Relaxed structures from a DFT study of these cases:
- an O vacancy with 2 N in place of 2 O beside it near the interface of amorphous SiO2 on amorphous InGaZnO4
- an O vacancy near the interface of amorphous SiO2 on amorphous InGaZnO4

They can include metastable forms and reference structures, such as a clean host or a free molecule. Learned potentials proposed many of the starting structures, and made any amorphous part.

A periodic cell (Ga20In20N2O147Si35Zn20, charge +2, net moment 2 μB), relaxed in r2SCAN:
244
Lattice="11 0 0 0 11 0 0 0 26.3236" pbc="T T T"
O 6.865 4.547 0.003
Si 9.305 10.079 0.109
O 7.609 9.971 0.186
O 4.68 10.275 0.161
O 6.717 1.891 0.401
O 9.769 0.534 0.502
Zn 8.845 2.131 0.494
O 1.52 7.46 0.507
O 4.633 3.729 0.581
Zn 0.426 5.777 0.565
Ga 6.253 0.157 0.711
O 2.096 2.501 0.747
O 2.007 10.402 0.842
In 5.374 5.799 0.893
O 9.52 6.021 0.991
O 6.587 7.494 1.151
O 9.98 9.024 1.177
Ga 0.877 8.734 1.847
In 8.579 7.564 1.871
Zn 3.002 3.859 1.951
O 9.095 3.226 2.08
In 1.838 1.002 2.216
O 1.059 4.732 2.198
O 6.04 10.844 2.497
Zn 4.615 9.402 2.616
O 4.285 5.408 2.658
Ga 10.698 3.602 2.837
O 2.719 8.437 2.772
O 10.969 7.499 3.09
O 6.02 2.854 3.198
O 0.689 10.228 3.218
Zn 7.861 2.457 3.264
O 3.47 10.923 3.342
O 0.45 2.033 3.439
O 3.135 2.512 3.428
Zn 3.702 7.003 3.708
O 8.145 8.568 3.651
Ga 5.544 4.532 3.761
Zn 0.815 5.921 3.849
Zn 7.433 10.328 3.781
O 6.981 5.686 3.865
In 4.975 1.239 4.001
Ga 2.257 9.749 4.08
O 8.569 0.904 4.199
O 5.13 8.282 4.24
O 10.299 4.542 4.458
In 10.615 0.598 4.741
In 9.944 8.2 4.763
O 2.416 6.195 4.918
Zn 6.834 7.469 4.858
Ga 2.466 2.208 5.147
In 8.358 4.944 5.279
O 6.224 10.95 5.254
O 4.748 4.58 5.411
O 1.609 0.611 5.557
O 7.262 3.224 5.682
O 2.639 9.043 5.686
O 8.597 6.928 5.825
O 4.133 1.782 5.915
Zn 5.068 9.405 5.929
O 10.145 9.906 5.862
O 1.736 3.639 6.072
O 0.19 7.018 6.072
In 7.792 1.219 6.226
Zn 10.8 3.671 6.207
Ga 3.104 4.951 6.235
Ga 1.933 7.501 6.427
O 9.965 1.909 6.509
Ga 5.621 3.617 6.78
O 6.236 8.109 6.93
O 9.337 4.711 7.323
In 2.184 10.482 7.288
O 3.179 6.47 7.374
Ga 9.995 6.553 7.455
O 6.098 1.978 7.631
O 4.291 10.199 7.572
Ga 4.529 1.032 7.686
O 3.896 3.966 7.73
O 6.438 5.096 7.696
Zn 10.445 9.497 7.743
Zn 5.228 6.695 7.963
N 7.691 10.925 7.95
N 9.175 8.143 8.141
O 1.508 8.584 8.069
Ga 7.446 8.953 8.065
Zn 10.928 1.659 8.16
O 2.812 1.33 8.439
O 0.476 10.915 8.484
Ga 7.861 4.417 8.62
Ga 2.595 3.155 8.682
O 0.39 6.086 8.686
O 0.728 3.271 8.882
Ga 6.926 1.104 9.376
In 2.241 7.027 9.377
O 4.402 7.604 9.491
O 5.122 0.633 9.731
O 7.156 3.034 9.722
Ga 10.787 4.69 9.7
O 6.905 8.936 9.845
O 8.954 5.103 9.934
In 4.853 9.546 9.94
Zn 1.003 9.738 10.144
O 3.466 3.15 10.383
Zn 5.363 3.785 10.534
O 6.158 5.646 10.695
O 3.198 5.771 10.715
O 2.907 10.104 10.785
O 10.327 10.367 10.825
O 7.784 0.607 10.94
In 3.168 1.138 10.895
O 1.359 8.056 11.103
In 8.431 9.559 11.149
O 9.863 2.572 11.325
Ga 4.709 6.66 11.303
O 0.513 5.003 11.353
Ga 7.911 5.828 11.357
Zn 2.371 4.296 11.577
Ga 10.616 0.932 11.794
O 8.872 7.335 11.753
O 1.323 1.637 11.873
In 7.879 2.524 11.856
O 4.817 8.455 12.044
O 5.758 2.538 12.112
In 0.233 6.914 12.419
Zn 10.555 3.885 12.637
O 7.754 4.526 12.653
In 2.741 8.932 12.78
O 3.633 1.211 12.963
O 4.576 5.651 13.095
O 7.653 9.472 13.088
O 9.955 0.097 13.366
Si 5.156 1.589 13.37
O 2.23 6.887 13.439
O 5.937 0.173 13.497
O 2.41 4.184 13.502
Ga 5.797 9.164 13.565
O 10.24 5.555 13.671
Zn 8.58 7.857 13.71
O 10.47 8.442 13.663
O 1.412 10.241 13.727
Si 3.134 5.609 13.936
Zn 7.888 0.193 13.991
In 1.92 2.023 13.954
O 8.247 2.089 14.038
In 6.08 4.313 13.961
O 10.871 2.687 14.102
Si 10.873 9.948 14.111
O 6.595 7.646 14.422
O 4.116 9.224 14.502
O 5.235 2.579 14.613
Si 9.507 2.565 14.984
Si 9.799 5.479 15.228
O 9.129 4.045 15.534
O 3.464 5.659 15.511
O 8.686 6.679 15.455
O 6.443 5.263 15.672
Si 7.02 6.728 15.7
O 10.387 10.063 15.67
O 2.158 2.012 15.926
O 0.09 5.707 16.14
Si 4.087 9.696 16.083
O 9.777 1.574 16.22
O 5.429 10.593 16.218
O 7.92 10.817 16.395
O 2.772 10.519 16.488
Si 9.539 0.031 16.644
O 4.418 3.726 17.033
Si 3.622 5.112 17.036
Si 2.484 1.007 17.118
O 6.685 7.443 17.097
O 4.256 8.469 17.102
Si 6.528 0.19 17.227
O 6.319 1.784 17.384
O 2.123 4.945 17.646
Si 0.613 5.521 17.653
Si 4.972 2.529 17.943
Si 5.276 7.509 17.912
O 3.798 1.415 17.998
O 4.49 6.107 17.982
O 1.256 0.941 18.164
O 9.921 10.763 18.173
O 0.592 7.007 18.297
O 10.6 4.555 18.471
O 6.481 10.507 18.693
Si 10.927 0.723 19.032
O 10.073 2.078 19.262
O 5.362 3.108 19.409
O 5.732 8.081 19.362
O 2.614 8.116 19.623
Si 10.341 3.587 19.742
Si 1.165 7.395 19.745
Si 5.873 9.618 19.905
O 4.348 9.986 20.331
O 0.298 0.052 20.442
O 3.123 4.029 20.405
O 0.172 8.417 20.508
O 1.34 6.04 20.6
O 0.657 3.518 20.664
Si 4.702 3.871 20.658
O 9.11 4.133 20.672
O 5.26 5.382 20.873
Si 3.337 8.85 20.882
Si 1.777 4.572 21.085
Si 0.613 9.751 21.331
O 6.732 9.796 21.255
O 2.182 9.61 21.721
O 4.048 7.685 21.777
O 4.947 3.03 22.017
Si 5.005 6.419 22.087
Si 8.818 3.982 22.254
O 7.531 3.056 22.52
O 6.468 6.978 22.453
O 1.932 4.664 22.687
O 10.812 9.858 22.711
Si 6.735 10.386 22.784
O 6.059 0.852 22.86
O 8.894 8.058 22.859
Si 6.099 2.449 22.979
O 10.163 3.436 22.969
O 8.542 5.42 23.025
O 8.31 10.62 23.132
Si 7.855 6.893 23.226
O 4.366 5.563 23.345
Si 9.429 9.498 23.412
Si 2.916 5.038 23.893
O 6.04 9.411 23.856
O 5.766 2.895 24.512
Si 10.557 3.433 24.539
O 2.33 6.325 24.711
O 0.712 2.337 24.817
O 2.949 3.687 24.818
O 7.578 6.931 24.843
O 9.703 9.445 25.001
O 2.79 9.078 25.098
O 2.955 0.905 25.184
O 10.881 4.911 25.174
O 9.1 3.16 25.256
Si 2.212 2.362 25.444
In 8.691 5.254 25.612
In 6.165 8.439 25.611
Si 2.719 7.551 25.692
Si 3.091 10.452 25.938
Si 5.935 3.208 26.082
O 4.279 7.267 26.163

A periodic cell (Ga20In20N2O147Si35Zn20), relaxed in r2SCAN:
244
Lattice="11 0 0 0 11 0 0 0 26.3236" pbc="T T T"
O 6.809 4.591 0.032
Si 9.265 10.145 0.098
O 7.569 10.032 0.179
O 4.636 10.336 0.151
O 6.648 1.941 0.414
O 9.705 0.612 0.47
O 1.507 7.514 0.545
Zn 8.756 2.195 0.648
O 4.567 3.81 0.592
Zn 0.422 5.831 0.574
Ga 6.199 0.205 0.724
O 2.051 2.557 0.757
O 1.963 10.47 0.849
In 5.356 5.861 0.959
O 9.532 6.069 1.051
O 6.661 7.487 1.138
O 9.967 9.089 1.143
Ga 0.841 8.829 1.894
Zn 2.941 3.937 1.981
In 8.638 7.626 1.965
In 1.754 1.08 2.235
O 8.985 3.318 2.189
O 1.009 4.81 2.217
O 5.963 10.895 2.495
O 4.214 5.504 2.683
Zn 4.505 9.503 2.667
O 2.592 8.546 2.846
Ga 10.61 3.724 2.889
O 10.852 7.609 3.139
O 5.927 2.955 3.17
O 0.606 10.347 3.199
O 3.392 0.012 3.355
O 0.368 2.141 3.442
O 3.055 2.587 3.423
Zn 7.796 2.694 3.548
O 8.12 8.707 3.649
Zn 3.581 7.093 3.745
Ga 5.508 4.633 3.77
Zn 7.38 10.452 3.79
O 6.946 5.782 3.861
Zn 0.736 6.03 3.861
In 4.916 1.331 4.001
O 5.039 8.346 4.214
Ga 2.137 9.918 4.165
O 8.486 0.999 4.258
O 10.243 4.716 4.481
In 10.523 0.741 4.776
Zn 6.772 7.592 4.793
In 9.893 8.319 4.881
O 2.305 6.285 4.956
O 6.124 0.021 5.233
Ga 2.413 2.275 5.15
O 4.697 4.673 5.41
In 8.308 5.159 5.41
O 1.575 0.647 5.492
O 7.316 3.328 5.54
O 2.546 9.115 5.726
O 8.457 7.151 5.848
O 4.059 1.833 5.91
Zn 5.007 9.484 5.905
O 10.17 10.039 5.895
O 1.692 3.715 6.055
Zn 10.76 3.871 6.247
Ga 3.043 5.021 6.233
In 7.714 1.277 6.32
O 0.111 7.179 6.261
O 9.959 2.091 6.495
Ga 1.874 7.602 6.548
Ga 5.592 3.702 6.746
O 6.142 8.161 6.885
In 2.103 10.566 7.301
O 9.358 4.93 7.366
O 3.164 6.522 7.366
O 6.089 2.113 7.508
O 6.505 5.165 7.589
O 4.247 10.254 7.557
Ga 4.603 1.081 7.705
O 3.885 4.053 7.732
Ga 10.02 6.828 7.76
Zn 5.238 6.69 7.883
Ga 7.462 8.957 7.915
Zn 9.845 10.046 7.861
N 7.97 10.891 7.875
Zn 10.906 1.773 8.129
O 1.737 8.652 8.268
O 0.425 0.023 8.441
O 2.865 1.351 8.449
Ga 7.889 4.479 8.616
N 9.117 8.259 8.579
Ga 2.647 3.17 8.696
O 0.796 3.333 8.843
O 0.462 6.152 8.809
In 2.355 6.96 9.443
Ga 7.09 0.364 9.508
O 4.512 7.507 9.486
O 5.215 0.625 9.667
O 7.158 3.15 9.677
Ga 10.87 4.686 9.736
O 6.805 9.346 9.707
In 4.697 9.514 9.717
O 9.049 5.034 9.963
Zn 1.054 9.569 9.985
O 3.536 3.101 10.381
Zn 5.434 3.69 10.449
O 3.325 5.689 10.74
O 6.283 5.657 10.723
In 8.726 8.942 10.705
O 2.927 10.069 10.743
O 10.423 10.192 10.743
In 3.231 1.09 10.867
O 8.012 0.583 11.059
O 10.001 2.516 11.206
O 1.468 7.983 11.184
Ga 4.811 6.598 11.338
O 0.654 4.907 11.373
Ga 8.016 5.708 11.394
Ga 10.647 0.805 11.619
In 7.966 2.606 11.618
Zn 2.508 4.226 11.627
O 1.371 1.502 11.84
O 9.115 7.105 11.787
O 4.806 8.356 12.048
O 5.841 2.495 12.108
In 0.352 6.784 12.471
Zn 10.73 3.718 12.613
O 7.669 9.215 12.588
O 7.846 4.451 12.691
In 2.791 8.867 12.778
O 3.734 1.127 12.932
Zn 8.033 0.089 13.076
O 4.659 5.556 13.134
O 10.062 -0.001 13.245
Si 5.274 1.486 13.331
O 6.046 0.048 13.367
Ga 5.885 9.118 13.432
O 2.497 4.075 13.536
O 2.311 6.794 13.482
O 10.363 5.388 13.666
Zn 8.661 7.9 13.656
O 10.563 8.363 13.664
O 8.312 1.941 13.81
O 1.488 10.205 13.793
In 1.943 1.784 13.913
In 6.168 4.165 13.949
Si 3.21 5.508 13.96
O 10.927 2.542 14.105
Si 10.925 9.888 14.083
O 6.791 7.837 14.529
O 4.193 9.206 14.468
O 5.373 2.417 14.623
Si 9.476 2.401 14.85
Si 9.814 5.305 15.178
O 9.071 3.891 15.405
O 8.754 6.551 15.404
O 3.482 5.601 15.547
O 6.404 5.325 15.554
O 10.353 9.996 15.609
Si 7.111 6.724 15.684
O 2.289 1.9 15.868
Si 4.169 9.653 16.046
O 9.686 1.471 16.151
O 0.075 5.477 16.153
O 5.435 10.639 16.214
O 2.828 10.408 16.536
O 7.925 10.65 16.615
Si 9.515 10.937 16.621
O 4.404 8.406 17.036
Si 2.565 0.929 17.094
O 4.467 3.688 17.055
Si 3.656 5.07 17.061
O 6.805 7.308 17.159
Si 6.532 0.16 17.267
O 6.38 1.767 17.438
O 2.158 4.902 17.689
Si 0.617 5.4 17.657
Si 5.365 7.442 17.904
O 3.853 1.359 18.001
Si 5.011 2.485 17.962
O 4.525 6.069 18.006
O 1.327 0.963 18.132
O 10.057 10.682 18.115
O 0.522 6.908 18.259
O 10.645 4.437 18.524
O 6.347 10.52 18.748
Si 0.011 0.657 18.984
O 10.119 1.974 19.29
O 5.744 8.044 19.37
O 5.33 3.064 19.451
O 2.526 8.023 19.598
Si 1.064 7.326 19.709
Si 10.364 3.478 19.791
Si 5.787 9.583 19.924
O 4.243 9.886 20.332
O 3.107 4.087 20.441
O 0.416 10.979 20.384
O 0.08 8.367 20.464
O 1.207 5.987 20.595
Si 4.676 3.839 20.689
O 9.098 4.007 20.678
O 0.66 3.441 20.752
O 5.319 5.312 20.928
Si 3.259 8.729 20.867
Si 1.735 4.565 21.122
Si 0.572 9.676 21.302
O 6.616 9.8 21.289
O 3.991 7.568 21.738
O 2.111 9.436 21.757
O 4.865 2.984 22.048
Si 5.002 6.369 22.109
Si 8.764 3.957 22.26
O 7.454 3.061 22.543
O 6.426 7.006 22.48
O 10.738 9.875 22.65
O 1.9 4.733 22.715
Si 6.666 10.388 22.811
O 5.993 0.853 22.94
O 8.508 5.438 22.917
O 8.854 8.076 22.854
Si 6.03 2.453 23.027
O 10.078 3.42 23.033
O 8.25 10.637 23.099
Si 7.837 6.888 23.214
O 4.359 5.541 23.379
Si 9.373 9.526 23.393
Si 2.892 5.068 23.927
O 6.01 9.398 23.89
O 5.7 2.943 24.541
Si 10.487 3.462 24.601
O 0.654 2.374 24.846
O 2.9 3.708 24.825
O 2.339 6.361 24.756
O 7.588 6.915 24.831
O 9.656 9.514 24.978
O 2.754 9.119 25.118
O 2.9 0.947 25.18
O 10.835 4.957 25.186
O 9.057 3.207 25.366
Si 2.157 2.396 25.464
In 8.654 5.294 25.72
Si 2.708 7.602 25.738
In 6.192 8.454 25.652
Si 3.05 10.502 25.952
Si 5.87 3.263 26.115
O 4.27 7.335 26.214

A periodic cell (Ga20In20N2O147Si35Zn20, charge +1, net moment 1 μB), relaxed in r2SCAN:
244
Lattice="11 0 0 0 11 0 0 0 26.3236" pbc="T T T"
O 6.854 4.569 0.026
Si 9.306 10.159 0.099
O 7.608 10.022 0.215
O 4.611 10.308 0.307
O 6.668 1.923 0.403
O 9.742 0.613 0.522
Zn 0.48 5.79 0.53
Zn 8.782 2.196 0.622
O 4.602 3.804 0.593
O 1.553 7.483 0.565
O 2.055 2.542 0.746
Ga 6.234 0.193 0.76
O 1.934 10.441 0.86
In 5.407 5.839 0.96
O 9.592 6.037 1.001
O 10.038 9.086 1.11
O 6.708 7.472 1.16
In 8.728 7.615 1.886
Ga 0.873 8.835 1.877
Zn 2.975 3.914 1.96
In 1.75 1.075 2.227
O 9.034 3.32 2.166
O 1.041 4.792 2.214
Zn 4.454 9.529 2.54
O 6.001 10.908 2.541
O 4.247 5.506 2.688
Ga 10.643 3.715 2.898
O 2.574 8.546 2.856
O 10.847 7.594 3.144
O 5.938 2.926 3.171
O 0.597 10.333 3.23
O 3.388 0.004 3.344
O 3.075 2.574 3.407
O 0.412 2.145 3.49
Zn 7.81 2.705 3.481
O 8.172 8.701 3.568
Zn 3.57 7.095 3.732
Ga 5.513 4.597 3.766
O 6.997 5.717 3.789
Zn 0.768 6.022 3.816
Zn 7.436 10.45 3.807
In 4.943 1.289 3.992
O 5.018 8.401 4.147
O 8.496 1.036 4.23
Ga 2.146 9.922 4.195
Zn 6.715 7.562 4.39
O 10.254 4.736 4.483
In 10.52 0.696 4.759
In 9.906 8.307 4.875
O 2.308 6.262 4.955
Ga 2.376 2.218 5.106
O 6.221 0.007 5.309
O 4.729 4.704 5.414
In 8.342 5.182 5.387
O 1.564 0.57 5.501
O 7.309 3.395 5.531
O 2.537 9.059 5.738
O 4.036 1.767 5.846
O 8.257 7.247 5.785
Zn 5.088 9.457 5.915
O 9.94 10.037 5.9
O 1.706 3.662 6.06
Ga 3.049 4.972 6.215
In 7.752 1.379 6.283
Zn 10.781 3.887 6.275
O 0.061 7.112 6.279
O 9.982 2.111 6.407
Ga 1.854 7.54 6.545
Ga 5.644 3.78 6.761
O 5.964 8.024 6.933
O 9.319 4.971 7.346
In 2.142 10.474 7.34
O 3.102 6.435 7.394
O 6.088 2.155 7.464
Ga 7.646 7.959 7.456
O 4.303 10.267 7.549
Ga 4.595 1.109 7.593
O 3.888 3.983 7.707
O 6.499 5.244 7.656
Ga 10.239 6.663 7.929
Zn 9.757 9.961 7.906
Zn 10.823 1.637 8.05
Zn 5.055 6.624 8.001
N 8.378 0.408 8.076
O 1.619 8.536 8.247
O 2.866 1.308 8.38
O 0.425 10.918 8.401
N 9.125 8.102 8.521
Ga 2.564 3.128 8.603
Ga 7.866 4.571 8.706
O 0.719 3.188 8.801
O 0.542 5.894 8.937
In 2.338 6.929 9.513
O 4.41 7.668 9.478
Ga 7.25 0.503 9.606
O 5.355 0.813 9.63
O 6.921 9.631 9.588
O 7.168 3.219 9.742
In 4.824 9.64 9.692
Ga 10.833 4.377 9.966
O 9.079 5.115 9.989
Zn 0.97 9.538 9.987
Zn 5.344 2.799 10.191
O 3.384 3.006 10.331
O 3.549 5.676 10.64
O 6.624 6.506 10.598
In 8.567 8.845 10.645
O 2.921 10.068 10.599
O 10.253 10.14 10.608
In 2.875 1.062 10.833
O 8.216 0.802 11.172
O 10.048 2.775 11.162
O 1.461 8.012 11.197
Ga 4.932 6.728 11.262
O 0.813 4.914 11.422
Ga 8.078 5.859 11.431
Ga 10.324 0.798 11.498
Zn 2.745 4.311 11.645
In 8.002 2.828 11.743
O 9.26 7.192 11.806
O 1.113 1.334 11.862
O 4.784 8.475 12.031
O 5.842 2.439 12.074
In 0.348 6.8 12.49
O 7.617 9.258 12.558
O 7.639 4.642 12.691
O 3.644 1.132 12.836
Zn 0.093 3.722 12.767
In 2.797 8.887 12.771
Zn 7.962 0.143 13.128
O 4.657 5.698 13.122
O 9.986 10.96 13.206
Si 5.186 1.495 13.28
O 5.988 0.073 13.384
O 2.497 4.21 13.524
O 2.292 6.905 13.51
Ga 5.855 9.145 13.45
O 10.351 5.378 13.653
Zn 8.652 7.983 13.654
O 10.569 8.358 13.746
O 8.319 2.023 13.809
O 1.443 10.223 13.814
In 1.81 1.42 13.938
In 6.013 4.243 13.983
Si 3.206 5.622 13.961
Si 10.861 9.901 14.092
O 10.942 2.488 14.175
O 6.796 7.884 14.535
O 4.16 9.231 14.488
O 5.268 2.45 14.557
Si 9.467 2.448 14.888
Si 9.818 5.354 15.176
O 9.089 3.939 15.427
O 8.757 6.595 15.39
O 3.518 5.685 15.544
O 6.412 5.363 15.578
O 10.335 10.077 15.619
Si 7.119 6.764 15.689
O 2.325 1.854 15.81
O 0.087 5.539 16.14
Si 4.149 9.651 16.077
O 9.603 1.516 16.192
O 5.41 10.643 16.241
O 2.807 10.397 16.58
O 7.897 10.65 16.637
Si 9.477 10.976 16.654
O 4.46 3.71 17.011
Si 3.672 5.108 17.048
O 4.397 8.397 17.05
Si 2.559 0.939 17.092
O 6.818 7.35 17.164
Si 6.507 0.172 17.29
O 6.358 1.784 17.423
Si 0.629 5.433 17.645
O 2.17 4.938 17.663
Si 4.997 2.518 17.942
Si 5.379 7.453 17.918
O 3.832 1.398 18.001
O 4.557 6.069 18.019
O 1.296 1.019 18.096
O 10.039 10.713 18.137
O 0.532 6.929 18.273
O 10.665 4.451 18.501
O 6.333 10.555 18.783
Si 0.01 0.691 18.986
O 10.114 2.001 19.308
O 5.322 3.115 19.421
O 5.75 8.062 19.382
O 2.537 8.018 19.629
Si 1.062 7.345 19.727
Si 10.382 3.509 19.78
Si 5.781 9.596 19.946
O 0.464 0.009 20.369
O 3.126 4.163 20.443
O 4.237 9.896 20.353
O 0.08 8.403 20.46
O 1.179 6.015 20.633
O 0.685 3.462 20.734
Si 4.692 3.884 20.674
O 9.123 4.058 20.673
O 5.361 5.343 20.935
Si 3.263 8.733 20.894
Si 1.742 4.595 21.128
Si 0.584 9.708 21.295
O 6.603 9.784 21.322
O 4.011 7.585 21.771
O 2.11 9.439 21.781
O 4.882 3.01 22.025
Si 5.024 6.382 22.125
Si 8.787 3.965 22.249
O 7.472 3.074 22.526
O 6.444 7.019 22.53
O 10.73 9.928 22.63
O 1.911 4.727 22.726
Si 6.655 10.402 22.831
O 5.989 0.871 22.921
O 8.877 8.091 22.863
Si 6.043 2.47 23.002
O 10.102 3.402 23.006
O 8.54 5.436 22.952
O 8.238 10.649 23.115
Si 7.872 6.894 23.226
O 4.38 5.532 23.382
Si 9.381 9.554 23.384
Si 2.919 5.042 23.928
O 5.995 9.454 23.953
O 5.722 2.949 24.526
Si 10.526 3.42 24.567
O 0.688 2.324 24.814
O 2.932 3.671 24.816
O 2.379 6.322 24.793
O 7.642 6.922 24.85
O 9.678 9.554 24.97
O 2.796 9.094 25.148
O 2.94 0.912 25.214
O 10.884 4.907 25.164
O 9.092 3.17 25.332
Si 2.182 2.365 25.453
In 8.699 5.257 25.674
In 6.251 8.426 25.656
Si 2.755 7.571 25.757
Si 3.057 10.473 25.99
Si 5.898 3.251 26.099
O 4.32 7.321 26.232

A periodic cell (Ga20In20N2O147Si35Zn20, charge -2), relaxed in r2SCAN:
244
Lattice="11 0 0 0 11 0 0 0 26.3236" pbc="T T T"
O 6.839 4.54 0.002
O 4.731 10.3 0.005
O 7.588 9.961 0.146
Si 9.279 10.055 0.121
O 9.715 0.534 0.44
O 6.677 1.882 0.378
O 4.597 3.752 0.547
O 1.506 7.46 0.539
Zn 0.426 5.755 0.627
Ga 6.243 0.147 0.723
Zn 8.796 2.134 0.685
O 2.117 2.499 0.709
O 2.069 10.447 0.787
In 5.382 5.787 0.978
O 9.528 6.002 1.041
O 6.667 7.425 1.143
O 9.948 9.002 1.182
Zn 2.946 3.878 1.985
In 8.628 7.524 2.016
Ga 0.847 8.676 1.975
In 1.828 0.988 2.189
O 1.02 4.719 2.221
O 8.979 3.203 2.254
O 6.035 10.773 2.473
O 4.266 5.377 2.695
Zn 4.627 9.375 2.808
Ga 10.633 3.604 2.917
O 2.605 8.429 2.87
O 10.843 7.463 3.146
O 0.669 10.236 3.147
O 5.974 2.857 3.167
O 0.397 1.996 3.333
O 3.457 10.905 3.269
O 3.075 2.513 3.393
Zn 7.828 2.492 3.643
Zn 3.587 6.963 3.747
O 8.117 8.57 3.723
Ga 5.567 4.526 3.813
O 7.025 5.646 3.919
Zn 7.333 10.303 3.941
In 4.957 1.226 3.971
Zn 0.714 5.902 3.981
O 5.083 8.131 4.241
Ga 2.198 9.859 4.17
O 8.512 0.794 4.319
O 10.326 4.541 4.524
In 10.598 0.611 4.724
Zn 6.793 7.413 4.947
In 9.886 8.209 4.895
O 2.355 6.143 4.963
Ga 2.475 2.237 5.133
O 5.946 10.818 5.207
O 1.742 0.544 5.361
O 4.782 4.631 5.477
In 8.394 4.951 5.464
O 7.323 3.144 5.581
O 2.661 9.005 5.714
O 4.169 1.909 5.839
O 8.525 6.968 5.9
O 10.615 9.837 5.861
Zn 4.924 9.276 5.987
O 1.844 3.601 6.22
O 0.106 7.017 6.198
O 10.186 1.899 6.32
Ga 3.155 4.99 6.323
Zn 10.867 3.697 6.455
Ga 1.831 7.53 6.505
In 7.953 1.113 6.555
Ga 5.696 3.568 6.745
O 6.247 8.099 6.951
In 2.033 10.537 7.25
O 9.459 4.808 7.344
O 2.958 6.423 7.447
Ga 4.487 1.055 7.557
O 6.047 1.927 7.602
Ga 7.619 9.322 7.552
O 4.209 10.228 7.587
O 6.657 4.917 7.702
Ga 9.899 6.687 7.677
Zn 10.388 9.517 7.813
O 3.957 3.943 7.882
O 2.771 1.315 8.213
O 1.504 8.652 8.158
Zn 10.322 1.601 8.381
Zn 5.955 6.747 8.372
N 9.05 8.274 8.447
O 0.397 0.02 8.48
N 8.443 1.979 8.522
Ga 2.378 3.066 8.474
Ga 7.97 3.849 8.637
O 0.555 3.277 8.709
O 0.341 6.202 8.883
O 6.958 9.97 9.265
In 2.336 7.003 9.392
O 4.439 7.726 9.442
Ga 6.938 1.252 9.583
Ga 10.803 4.655 9.711
In 4.833 9.713 9.673
O 5.062 0.802 9.834
Zn 4.854 4.03 9.761
O 8.958 4.823 9.95
O 6.616 3.324 9.985
Zn 1.03 9.746 10.066
O 3.112 3.079 10.259
O 6.51 6.506 10.389
O 3.649 5.595 10.518
In 8.562 9.117 10.497
O 2.892 10.154 10.749
O 10.307 10.276 10.786
In 3.222 1.171 10.985
O 1.478 8.024 11.102
O 7.839 0.865 11.184
Ga 8.018 5.852 11.19
Ga 4.881 6.814 11.244
O 0.677 4.978 11.32
O 9.899 2.649 11.415
Zn 2.548 4.361 11.571
O 9.171 7.225 11.612
Ga 10.462 0.904 11.651
In 7.818 2.868 11.812
O 1.26 1.423 11.911
O 4.775 8.536 12.017
O 5.715 2.571 12.405
In 0.258 6.869 12.353
O 7.545 9.315 12.41
O 7.548 4.795 12.608
Zn 10.907 3.765 12.67
In 2.755 8.991 12.707
Zn 7.927 0.214 13.042
O 3.667 1.061 13.079
O 4.614 5.831 13.078
O 9.937 0.051 13.313
Zn 8.564 7.976 13.422
Ga 5.839 9.216 13.424
O 2.489 4.305 13.465
O 2.225 6.994 13.457
O 6.023 0.107 13.59
Si 5.178 1.522 13.559
O 10.332 5.447 13.622
O 10.462 8.399 13.645
O 1.377 10.232 13.839
O 8.252 2.089 13.897
In 5.899 4.226 13.898
Si 3.16 5.726 13.899
In 1.766 1.483 13.971
Si 10.798 9.908 14.098
O 10.923 2.585 14.188
O 6.805 7.926 14.445
O 4.132 9.247 14.482
O 5.204 2.468 14.846
Si 9.455 2.491 14.901
Si 9.799 5.402 15.141
O 8.726 6.617 15.375
O 9.108 3.985 15.47
O 6.351 5.401 15.466
O 3.466 5.737 15.502
Si 7.092 6.784 15.589
O 10.307 10.02 15.651
O 2.162 1.903 15.891
O 0.064 5.616 16.12
Si 4.112 9.684 16.053
O 9.644 1.522 16.191
O 5.377 10.66 16.272
O 2.776 10.443 16.556
O 7.885 10.686 16.626
Si 9.47 10.985 16.637
O 4.416 3.766 17.033
Si 3.635 5.16 17.001
Si 2.515 0.962 17.117
O 6.763 7.385 17.064
O 4.333 8.442 17.052
Si 6.499 0.205 17.274
O 6.355 1.813 17.418
O 2.141 4.989 17.642
Si 0.599 5.476 17.615
Si 4.983 2.548 17.9
Si 5.354 7.489 17.857
O 3.821 1.427 17.976
O 4.522 6.115 17.981
O 10.013 10.725 18.137
O 1.325 0.957 18.217
O 0.51 6.965 18.269
O 10.645 4.489 18.491
O 6.354 10.59 18.774
Si 10.97 0.683 19.015
O 10.101 2.024 19.285
O 5.769 8.08 19.323
O 5.333 3.108 19.395
O 2.545 8.063 19.597
Si 1.088 7.355 19.708
Si 10.366 3.532 19.76
Si 5.821 9.601 19.916
O 0.327 0.005 20.433
O 3.116 4.062 20.438
O 4.283 9.906 20.351
O 0.104 8.381 20.482
O 1.256 6.009 20.576
O 0.664 3.475 20.716
Si 4.693 3.841 20.659
O 9.121 4.064 20.679
O 5.306 5.325 20.895
Si 3.282 8.758 20.868
Si 1.753 4.577 21.105
Si 0.575 9.695 21.323
O 6.674 9.773 21.272
O 4.008 7.587 21.732
O 2.132 9.492 21.736
O 4.922 2.963 22
Si 5.009 6.37 22.091
Si 8.793 3.942 22.261
O 6.45 6.971 22.449
O 7.499 3.013 22.502
O 1.904 4.739 22.697
O 10.772 9.83 22.695
Si 6.707 10.342 22.806
O 6.033 0.813 22.907
O 8.878 8.029 22.853
Si 6.07 2.415 22.993
O 10.102 3.395 23.03
O 8.509 5.4 22.955
O 8.288 10.59 23.118
Si 7.838 6.861 23.229
O 4.366 5.529 23.347
Si 9.4 9.468 23.425
Si 2.906 5.044 23.913
O 6.053 9.328 23.854
O 5.746 2.909 24.501
Si 10.519 3.417 24.604
O 0.699 2.333 24.809
O 2.938 3.662 24.765
O 2.358 6.323 24.754
O 7.576 6.887 24.834
O 9.688 9.416 25.002
O 2.954 0.905 25.093
O 2.8 9.057 25.086
O 10.864 4.913 25.183
Si 2.209 2.345 25.423
O 9.102 3.144 25.38
In 8.675 5.249 25.699
Si 2.722 7.559 25.749
In 6.167 8.431 25.672
Si 3.123 10.465 25.889
Si 5.906 3.207 26.089
O 4.277 7.272 26.233
